Computed values

Q: What does vdW-DF3-opt2 give for Y2PtPd (Fm-3m) (remark: without LO-TO splitting)?
A: The highest zone-center phonon frequency is 177 cm-1.

Q: What does GGA-PBEsol give for InYTe2 (R-3m, #166)?
A: The calculated band gap is 0.00 eV.